1. Ta3Si (space group I-4, tetragonal): hybrid DFT (HSE06) theoretical bandgap 0.0 eV; vs measured: Ta3Si (A15, Pm-3n): band gap = 0 eV (a metal, no gap)